Formula & Symmetry & Theory & Result \\
\hline
Zr6ON2 & Pnnm & r2SCAN & electronic density of states at the Fermi level N(EF) 0.70 per eV per atom \\
gold indium silicide (Au4In2Si) & P21/m, #11 & r2SCAN & reflectance at 450 nm 68 %; reflectance at 550 nm 71 %; reflectance at 633 nm 73 %; reflectance at 650 nm 73 % \\